r2SCAN run on MnFe7 [Im-3m] finished: spectral position of the reflectivity minimum = 440 nm, reflectance at the dip minimum = 46 %